At the LAK level, MgLa2O4 (I4/mmm) (-0.8% biaxial strain in the (001) plane) shows an energy relative to the unstrained cell of 1.689 meV/atom and a mean in-plane stress, positive in tension of -2.031 GPa.
At the PET-OMat-S (machine-learned potential) level, Hf2Ti3CN4 (C2/m, no. 12) (+1% equibiaxial strain in (100)) shows an energy relative to the unstrained cell of 3.658 meV/atom and a mean in-plane stress, positive in tension of 5.346 GPa.
According to DFT-PBEsol, Ba3AlAs3 (Cmce, no. 64) (+3% equibiaxial strain in (001)) (remark: doubtful) has an energy relative to the unstrained cell of 13.82 meV/atom.
According to DFT-PBEsol, HfMnGe (P-62m, no. 189) (+0.75% axial strain in the [0001] direction) has an energy relative to the unstrained cell of 0.413 meV/atom and a uniaxial stress, positive in tension of 0.988 GPa.
According to DFT-PBEsol, a 2D slab of Hf2SSe3 (under an in-plane biaxial strain of +6%) has an energy relative to the unstrained cell of 66.25 meV/atom and a mean in-plane stress, positive in tension of 4.172 N/m.
According to DFT-PBEsol, ZrSi2O6 (C222, no. 21) (-3% equibiaxial strain in (100)) has an energy relative to the unstrained cell of 13.83 meV/atom and a mean in-plane stress, positive in tension of -4.036 GPa.
At the PET-MAD-S 1.6 (machine-learned potential) level, Ir3Te5Se (Cm) (+1.6% biaxial strain in the (010) plane, other dimensions held) shows an energy relative to the unstrained cell of 7.309 meV/atom and a mean in-plane stress, positive in tension of 3.035 GPa.
At the rigid-ion Morse (force field) level, CoNiTi2O6 (R3) (+1.5% uniaxial strain along [0001], other dimensions held) shows an energy relative to the unstrained cell of 1.947 meV/atom and a uniaxial stress, positive in tension of 3.907 GPa.
At the SevenNet-0 (machine-learned potential) level, HfTi2N3 (I4/mmm, no. 139) (+1.2% equibiaxial strain in (100)) shows an energy relative to the unstrained cell of 3.837 meV/atom and a mean in-plane stress, positive in tension of 4.954 GPa.
According to EAM (force field), CoPtNi2Al4 (I4/mmm) (-1.5% biaxial strain in the (001) plane, other dimensions held) has an energy relative to the unstrained cell of 3.436 meV/atom and a mean in-plane stress, positive in tension of -3.009 GPa.
According to DFT-PBEsol, K5AgSe3 (P-62m, no. 189) (+0.75% equibiaxial strain in (0001)) has an energy relative to the unstrained cell of 0.583 meV/atom and a mean in-plane stress, positive in tension of 0.374 GPa.
According to MACE-MPA-0 (machine-learned potential), BaCo2CN (Fmmm, no. 69) (+3% equibiaxial strain in (001)) has an energy relative to the unstrained cell of 28.07 meV/atom and a mean in-plane stress, positive in tension of 8.444 GPa.
At the MACE-MPA-0 (machine-learned potential) level, PtNiGeSi (Pm, no. 6) (biaxially strained by -1.5% in the (010) plane, cell otherwise fixed) shows an energy relative to the unstrained cell of 7.229 meV/atom and a mean in-plane stress, positive in tension of -5.576 GPa.
At the DFT-PBEsol level, Hf2PtNiSn2 (R3m, no. 160) (+0.75% equibiaxial strain in (0001)) shows an energy relative to the unstrained cell of 1.802 meV/atom and a mean in-plane stress, positive in tension of 2.008 GPa.
At the DFT-PBE level, Nb3Sb (Pm-3n, no. 223) (+0.8% axial strain in the [001] direction) shows an energy relative to the unstrained cell of 0.930 meV/atom and a uniaxial stress, positive in tension of 2.106 GPa.
According to PET-OMAD-S (machine-learned potential), WMoGe2Si2 (Cmmm, no. 65) (shear strain of +2.25% between the [100] and [010] directions) has an energy relative to the unstrained cell of 3.229 meV/atom and a shear stress of 3.304 GPa.
At the GFN1-xTB (tight binding) level, 10H-SiC (P3m1, no. 156) (+3.6% equibiaxial strain in (0001)) shows an energy relative to the unstrained cell of 41.89 meV/atom and a mean in-plane stress, positive in tension of 15.52 GPa.
According to DFT-PBE, cubic BN (-1.6% equibiaxial strain in (001)) has an energy relative to the unstrained cell of 8.725 meV/atom and a mean in-plane stress, positive in tension of -14.85 GPa.
According to GFN1-xTB (tight binding), wurtzite GaN (P63mc, no. 186) (shear strain of +3% between the [1-100] and [0001] directions) has an energy relative to the unstrained cell of 1.539 meV/atom and a shear stress of 1.264 GPa.
At the rigid-ion Morse (force field) level, BaSrTi2O6 (Pm, no. 6) (+2.4% equibiaxial strain in (100)) (remark: doubtful) shows an energy relative to the unstrained cell of 9.386 meV/atom and a mean in-plane stress, positive in tension of 4.853 GPa.
According to PET-OMat-S (machine-learned potential), SiGe3O8 (Immm) (-3% biaxial strain in the (001) plane) has an energy relative to the unstrained cell of 37.04 meV/atom and a mean in-plane stress, positive in tension of -22.66 GPa.
According to MACE-MPA-0 (machine-learned potential), InAlO3 (R3m) (-0.75% biaxial strain in the (10-10) plane) has an energy relative to the unstrained cell of 1.103 meV/atom and a mean in-plane stress, positive in tension of -2.131 GPa.
According to PET-OMat-S (machine-learned potential), Ag6ZnSi (Pmm2, no. 25) (biaxially strained by +2.25% in the (001) plane, cell otherwise fixed) has an energy relative to the unstrained cell of 9.422 meV/atom and a mean in-plane stress, positive in tension of 3.705 GPa.
According to DFT-r2SCAN, Ca2LaCP (P4mm, no. 99) (-1.5% equibiaxial strain in (001)) has an energy relative to the unstrained cell of 3.221 meV/atom and a mean in-plane stress, positive in tension of -1.339 GPa.